DFT results

| Compound | System | Functional | Remark | Result |
|---|---|---|---|---|
| gas-phase dissociation Ge(NHMe)(NEtMe)⁻ → Ge(NEtMe) + NHMe⁻ | - | ωB97M-V//ωB97X-D3(BJ) | not checked against measurements; the ion is at best metastable | reaction energy for dissociation at 0 K 2.69 eV |
| calcium- and hafnium-codoped wurtzite GaN, with 8.33% and 8.33% of cation sites occupied, respectively | (0001) layer biaxially strained by -2%, one Ga40Ca4Hf4N48 quasirandom cell, no configurational averaging | r2SCAN+rVV10 | this method missed its lab check | ordinary component of the high-frequency dielectric tensor, E ⊥ c 5.54; high-frequency dielectric constant parallel to the c axis 5.84 |
| transition state of the gas-phase silylation ScCp3 + SiH4 → Sc(SiH3)Cp2 + CpH | along the singlet reaction coordinate | ωB97X-D3(BJ) | - | abs(ν_imag) 1149 1/cm; Sc–H distance for the extra bond between the two reactants 1.96 Å; MBO(Sc–H) for the additional bond between reactants 1 and 2 0.19; q_Hirshfeld (first reactant fragment) 0.12 e |
| a-InGaZnO4 (cooling rate 270 K/ps) | O atom (neighbours Ga at 1.92 Å (which has 6 O), In at 2.05 Å (5 O), Zn at 2.10 Å (5 O), In at 2.34 Å (5 O); 3.54 Å from the defect) at an O vacancy (charge +1; the missing O was bonded to 3 In and 1 Ga; nearest metals In at 2.1 Å, In at 2.3 Å, Ga at 2.7 Å, In at 2.8 Å and In at 3.6 Å) | LAK on r2SCAN geometries | not checked against measurements; a learned potential made the glass; it may ionize in a larger cell; this form is never the stable one in HSE06 | Fermi contact coupling A_iso of ¹⁷O -48.1 MHz; principal ¹⁷O HFCC (smallest in magnitude) -40.3 MHz; intermediate-magnitude ¹⁷O A-tensor principal component -40.7 MHz; ¹⁷O HFC tensor principal value of greatest magnitude -63.4 MHz |